PBEsol predicts that monoclinic Ba4SnGeBi4 (space group Cm) ((010) in-plane biaxial strain of +2.4%) has an energy relative to the unstrained cell of 6.245 meV/atom and a mean in-plane stress, positive in tension of 1.050 GPa. PET-OMat-S (machine-learned potential) predicts that trigonal Nb3CrAl2C2 (space group P3m1) has a volume of 14.0 Å³ per atom.